MgZnO2:W (space group Pmc2₁) with W substituting 12.5% of Zn, [W_Zn] = 2.6×10²¹ cm⁻³, ordered alloy, periodic array of neutral dopants, at the undoped r2SCAN lattice, site symmetry m, no spin-orbit coupling by HSE06 on r²SCAN geometries (remark: not checked against measurements; the host is distorted throughout the cell; another form is close in energy, and other methods may prefer it; the conduction band edge is ill-defined) -> doping-induced shift of the lowest sublevel of the split conduction band edge (majority spin) -2.192 eV, majority-spin spectral weight of the lowest CBM sublevel 30 %, energy change from undoped to doped crystal for the second-lowest majority-spin sublevel of the conduction band minimum 1.423 eV, majority-spin weight of the second-lowest level split from the CBM 48 %
Ge (Fd-3m) with Se on 1.56% of the Ge sites (6.8×10²⁰ cm⁻³), periodic array of neutral dopants, at the undoped r2SCAN lattice, no spin-orbit coupling, conduction band edge taken at L by LAK on r²SCAN geometries (remark: not checked against measurements; its carriers are neither clearly free nor bound) -> shift with doping of the lowest-lying state of the split conduction band minimum (CBM) -0.699 eV, spectral weight of the lowest level formed by splitting of the conduction band edge Ec 13 %, change in energy on doping of the second-lowest level arising from the conduction band edge splitting -0.029 eV, fraction of conduction-band-edge spectral weight in the second lowest of the split levels 79 %